Calculated properties

HfWO$_5$ [Pm, No. 6], (100) in-plane biaxial strain of -1.5% by GGA-PBE → total energy per atom referenced to zero strain 4.788 meV/atom, average of the two in-plane principal stresses (tension taken as positive) -3.384 GPa